{"formula": "diffusion of the pair of substitutional Ru and a vacancy on Al sites along the Σ5 (310)[001] symmetric tilt grain boundary in CsCl-type RhAl", "xc": "DFT (PBEsol)", "remark": "not checked against measurements; not relaxed in its magnetic state", "defect formation energy at the boundary minus that of the same defect in bulk RhAl [eV]": -1.37}
{"formula": "diffusion of the interstitial H along the coincidence interface of RhAl(110) with O-terminated α-quartz SiO2(0001)", "case": "matched at 10:6 surface cells, rotated by 0°, SiO2 strained by 0.9% and -1.1%", "xc": "DFT (r2SCAN)", "remark": "this method missed its lab check; an idealized interface; metastable, as the host can rebuild around the defect", "defect formation energy at the boundary minus that of the same defect in bulk RhAl [eV]": -2.06}